We ran DFT-r2SCAN on hexagonal V$_{4}$GeSiC$_{2}$ (P-6m2, no. 187) and found that its mean Bader basin volume (V) is 8.9 Å³, its mean Bader basin volume (Ge) is 17.9 Å³, its mean Bader basin volume (Si) is 16.9 Å³ and its mean Bader basin volume (C) is 10.7 Å³.

When tetragonal ZnTi$_{3}$ (I4/mmm, no. 139) is calculated with DFT-r2SCAN, the plasma frequency is 2.68 eV, the rms Fermi velocity is 2.29 ×10⁵ m/s, the resistivity times mean free path is 17.2 ×10⁻¹⁶ Ω m², the lowest plasma frequency is 2.25 eV, the highest plasma frequency is 2.87 eV and the resistivity times mean free path along best axis is 15.2 ×10⁻¹⁶ Ω m².

We ran DFT-r2SCAN on tetragonal Al$_{2}$Pd$_{2}$Ce (P4/nmm, no. 129) and found that its colour CIELAB (L*) is 84, its colour CIELAB (a*) is -4, its colour CIELAB (b*) is 14 and its colour CIELAB (C*) is 15.

We ran DFT-r2SCAN on VNiPt (Pmmm) and found that its resistivity times mean free path along worst axis is 34.8 ×10⁻¹⁶ Ω m² and its spin polarisation of current is 2 %.

We ran DFT-r2SCAN on tetragonal VNb$_{2}$Sb (P4$_{2}$/mmc, no. 131) and found that its electrons per atom (filled shells, Nb 4d) is 4.5, its band centre from the Fermi level (filled shells, Nb 4d) is -2.06 eV, its electrons per atom (filled shells, V 3d) is 4.0, its band centre from the Fermi level (filled shells, V 3d) is -1.29 eV, its electrons per atom (filled shells, Sb 5s) is 1.4 and its band centre from the Fermi level (filled shells, Sb 5s) is -10.70 eV.

We ran r2SCAN+U on monoclinic MoScSr$_{2}$O$_{6}$ (C2/m, no. 12) and found that its hole mass (along b) is 3.3 m_e and its hole mass (at 2° from c) is 5.0 m_e.

When tetragonal Ga$_{4}$Pd$_{3}$Sr$_{2}$Ge (P-4m2, no. 115) is calculated with DFT-r2SCAN, the field gradient Vzz (Sr) is 2.56 ×10²¹ V/m², the field gradient's asymmetry (Sr) is 0.83, the quadrupole coupling size (Sr) is 18.9 MHz, the highest NQR line (Sr) is 2.96 MHz, the field gradient Vzz (Ge) is -9.80 ×10²¹ V/m² and the field gradient's asymmetry (Ge) is 0.00.

When monoclinic indium niobate (P2/c, no. 13) is calculated with DFT-r2SCAN, the gap slope with pressure is 25.1 meV/GPa, the computed gap slope with log volume is -4.56 eV and the hydrostatic bulk modulus is 181 GPa. Experiment gives it a bulk modulus of 179 GPa (wolframite).

We ran DFT-r2SCAN on cubic Fe$_{2}$NbZr (Fm-3m, no. 225) and found that its nearest neighbours (Nb–Fe) is 2.71 Å and its nearest neighbours (Zr–Fe) is 2.71 Å.

We ran DFT-r2SCAN on rhombohedral RhIn$_{3}$Li$_{3}$O$_{8}$ (R-3m, no. 166) and found that its mean spins with what they induce (Rh) is 1 μB.

We ran DFT-r2SCAN on monoclinic copper oxyselenite and found that its elastic constant (C44) is 38.0 GPa, its elastic constant (C55) is 18.5 GPa, its elastic constant (C66) is 35.2 GPa, its elastic constant (C15) is 4.2 GPa, its elastic constant (C25) is 1.6 GPa and its elastic constant (C35) is 1.2 GPa.

When tetragonal PaFe$_{2}$PbO$_{8}$ (I-4m2, no. 119) is calculated with r2SCAN+U, the electrons per atom (filled shells, Pb 6s) is 1.0, the band centre from the Fermi level (filled shells, Pb 6s) is -7.15 eV, the electrons per atom (filled shells, Pb 6p) is 0.8, the band centre from the Fermi level (filled shells, Pb 6p) is -3.98 eV, the electrons per atom (filled shells, Fe 3d) is 5.7 and the band centre from the Fermi level (filled shells, Fe 3d) is -5.19 eV.